DFT results

Ba6AuN (P-31m); r2SCAN+rVV10; Ba 5d projected DOS at the Fermi level (states/eV per Ba atom): 1.03; Au 5d projected DOS at the Fermi level (states/eV per Au atom): 0.049; N 2p projected DOS at the Fermi level (states/eV per N atom): 0.29